Computed values

Task: estimate the G0W0@ωB97X-D3(BJ)//ωB97X-D3(BJ) result for gaseous WF5(NCO) (name: pentafluoro(isocyanato)tungsten) (remark: not checked against measurements).
Answer: BE of occupied level 13 (levels counted from the highest, degeneracies grouped) 35.4 eV, BE of occupied level 14 (levels counted from the highest, degeneracies grouped) 36.9 eV and BE of occupied level 15 (levels counted from the highest, degeneracies grouped) 37.7 eV

Task: estimate the G0W0@ωB97X-D3(BJ)//ωB97X-D3(BJ) result for gaseous SiEt(NMe2)2 (name: bis(dimethylamido)(ethyl)silicon) (remark: not checked against measurements).
Answer: BE of occupied level 13 (levels counted from the highest, degeneracies grouped) 14.5 eV, BE of occupied level 14 (levels counted from the highest, degeneracies grouped) 14.9 eV, BE of occupied level 15 (levels counted from the highest, degeneracies grouped) 14.9 eV, BE of occupied level 16 (levels counted from the highest, degeneracies grouped) 15.2 eV, BE of occupied level 17 (levels counted from the highest, degeneracies grouped) 15.5 eV and BE of occupied level 18 (levels counted from the highest, degeneracies grouped) 16.1 eV

Task: estimate the G0W0@ωB97X-D3(BJ)//ωB97X-D3(BJ) result for gaseous GeH2(iPr) (name: dihydrido(isopropyl)germanium) (remark: not checked against measurements).
Answer: BE of occupied level 13 (levels counted from the highest, degeneracies grouped) 19.6 eV, BE of occupied level 14 (levels counted from the highest, degeneracies grouped) 22.5 eV and BE of occupied level 15 (levels counted from the highest, degeneracies grouped) 25.0 eV

Task: estimate the G0W0@ωB97X-D3(BJ)//ωB97X-D3(BJ) result for gaseous CoCl2(SMe2) (name: dichloro(dimethyl sulfide)cobalt) (remark: not checked against measurements).
Answer: BE of occupied level 13 (levels counted from the highest, degeneracies grouped) 12.7 eV, BE of occupied level 14 (levels counted from the highest, degeneracies grouped) 12.7 eV, BE of occupied level 15 (levels counted from the highest, degeneracies grouped) 13.0 eV, BE of occupied level 16 (levels counted from the highest, degeneracies grouped) 13.3 eV, BE of occupied level 17 (levels counted from the highest, degeneracies grouped) 13.7 eV and BE of occupied level 18 (levels counted from the highest, degeneracies grouped) 13.9 eV

Task: estimate the G0W0@ωB97X-D3(BJ)//ωB97X-D3(BJ) result for gaseous PtMe3(NH2) (name: amidotrimethylplatinum) (remark: not checked against measurements).
Answer: BE of occupied level 13 (levels counted from the highest, degeneracies grouped) 15.9 eV, BE of occupied level 14 (levels counted from the highest, degeneracies grouped) 21.4 eV, BE of occupied level 15 (levels counted from the highest, degeneracies grouped) 22.0 eV, BE of occupied level 16 (levels counted from the highest, degeneracies grouped) 22.6 eV and BE of occupied level 17 (levels counted from the highest, degeneracies grouped) 25.2 eV

Q: What does G0W0@ωB97X-D3(BJ)//ωB97X-D3(BJ) give for gaseous SiH(NMe2)3 (name: tris(dimethylamino)silane (3DMAS))?
A: The BE of occupied level 13 (levels counted from the highest, degeneracies grouped) is 17.4 eV.

Task: estimate the G0W0@ωB97X-D3(BJ)//ωB97X-D3(BJ) result for gaseous styrene.
Answer: BE of occupied level 13 (levels counted from the highest, degeneracies grouped) 18.5 eV and BE of occupied level 14 (levels counted from the highest, degeneracies grouped) 19.7 eV

Task: estimate the G0W0@ωB97X-D3(BJ)//ωB97X-D3(BJ) result for gaseous AlCl(OEt) (name: chloro(ethoxo)aluminium) (remark: not checked against measurements).
Answer: BE of occupied level 13 (levels counted from the highest, degeneracies grouped) 30.7 eV

Task: estimate the G0W0@ωB97X-D3(BJ)//ωB97X-D3(BJ) result for gaseous Ru(chd)(CO)3 (name: tricarbonyl(1,3-cyclohexadiene)ruthenium) (remark: not checked against measurements).
Answer: BE of occupied level 13 (levels counted from the highest, degeneracies grouped) 15.7 eV, BE of occupied level 14 (levels counted from the highest, degeneracies grouped) 15.9 eV, BE of occupied level 15 (levels counted from the highest, degeneracies grouped) 16.7 eV, BE of occupied level 16 (levels counted from the highest, degeneracies grouped) 17.4 eV, BE of occupied level 17 (levels counted from the highest, degeneracies grouped) 18.7 eV and BE of occupied level 18 (levels counted from the highest, degeneracies grouped) 19.9 eV

Task: estimate the G0W0@ωB97X-D3(BJ)//ωB97X-D3(BJ) result for gaseous NHEt (name: ethylaminyl radical) (remark: not checked against measurements).
Answer: BE of occupied level 13 (levels counted from the highest, degeneracies grouped) 28.1 eV

Task: estimate the G0W0@ωB97X-D3(BJ)//ωB97X-D3(BJ) result for gaseous InCl(NEt2) (name: chloro(diethylamido)indium) (remark: not checked against measurements).
Answer: BE of occupied level 13 (levels counted from the highest, degeneracies grouped) 14.3 eV, BE of occupied level 14 (levels counted from the highest, degeneracies grouped) 15.0 eV, BE of occupied level 15 (levels counted from the highest, degeneracies grouped) 15.7 eV, BE of occupied level 16 (levels counted from the highest, degeneracies grouped) 16.4 eV, BE of occupied level 17 (levels counted from the highest, degeneracies grouped) 16.5 eV and BE of occupied level 18 (levels counted from the highest, degeneracies grouped) 17.0 eV

Q: What does G0W0@ωB97X-D3(BJ)//ωB97X-D3(BJ) give for gaseous Hf(CH2Ph)Cl3 (name: (benzyl)trichlorohafnium) (remark: not checked against measurements)?
A: The BE of occupied level 13 (levels counted from the highest, degeneracies grouped) is 14.6 eV, the BE of occupied level 14 (levels counted from the highest, degeneracies grouped) is 15.1 eV, the BE of occupied level 15 (levels counted from the highest, degeneracies grouped) is 16.2 eV, the BE of occupied level 16 (levels counted from the highest, degeneracies grouped) is 17.6 eV, the BE of occupied level 17 (levels counted from the highest, degeneracies grouped) is 19.5 eV and the BE of occupied level 18 (levels counted from the highest, degeneracies grouped) is 20.4 eV.